With r2SCAN, we obtain for a neutral Cu interstitial in InGa5As5Sb (Pm) (24-atom cell) a max. displacement of host atoms of 0.223 Å.
With r2SCAN, we obtain for the neutral N interstitial (N_i) in intermetallic Hf2Ga2Al (Fdd2, orthorhombic) (30-atom cell) a max. displacement of host atoms of 0.257 Å.
With r2SCAN, we obtain for neutral interstitial Ga (Ga_i) in ordered In0.125Ga0.625Al0.25Sb (P1, triclinic) (32-atom cell) a max. displacement of host atoms of 0.101 Å.
With r2SCAN, we obtain for the neutral He interstitial (He_i) in cesium palladium fluoride CsPd2F5 (C2/m, monoclinic) (32-atom cell) (remark: doubtful: the cells may differ in a second way, such as a distortion that only some of them made, so their differences needn't come from the stated change) a max. displacement of host atoms of 0.680 Å.
Calculations on neutral interstitial Ga (Ga_i) in indium gallium aluminum arsenide In4Ga2AlAs7 (Cm, monoclinic) (42-atom cell) with r2SCAN yield a max. displacement of host atoms of 0.280 Å.
With r2SCAN, we obtain for a neutral N interstitial in CaPdIn (P31m) (27-atom cell) a max. displacement of host atoms of 0.326 Å.
Calculations on neutral interstitial O (O_i) in uraninite (O2U) (24-atom cell) with PBEsol yield a max. displacement of host atoms of 0.128 Å.
With r2SCAN, we obtain for a neutral Pt-on-Ge antisite defect (Pt_Ge) (9-fold site) in calcium platinum germanide Ca2PtGe2 (C2/m, monoclinic) (30-atom cell) a max. displacement of host atoms of 0.168 Å.
With r2SCAN, we obtain for the neutral H interstitial (H_i) in AtK (Fm-3m, cubic) (32-atom cell) a max. displacement of host atoms of 0.059 Å.
Calculations on neutral interstitial Ba (Ba_i) in intermetallic Ba3CaAu (Pm-3m, cubic) (35-atom cell) with PBEsol yield a max. displacement of host atoms of 2.879 Å.
Calculations on neutral interstitial Zn (Zn_i) in intermetallic Ca6ZnAl (C2/m, monoclinic) (32-atom cell) with r2SCAN yield a max. displacement of host atoms of 0.185 Å.
With r2SCAN, we obtain for neutral interstitial N (N_i) in As2Ga7N2P3 (P1, triclinic) (28-atom cell) a max. displacement of host atoms of 0.596 Å.
With HSE06, we obtain for a neutral S monovacancy (V_S) in K2PbSSe (P-1, triclinic) (30-atom cell) a max. displacement of host atoms of 0.794 Å.
With r2SCAN, we obtain for the neutral Cu interstitial (Cu_i) in AcHgIO6 (P312, trigonal) (27-atom cell) a max. displacement of host atoms of 0.372 Å.
Calculations on neutral interstitial Au (Au_i) in strontium gold antimonide Sr2AuSb (P4/mmm, tetragonal) (32-atom cell) with r2SCAN yield a max. displacement of host atoms of 1.915 Å.
Calculations on a neutral Cd interstitial in MgCdSSe (Cm) (36-atom cell) with HSE06 yield a max. displacement of host atoms of 0.500 Å.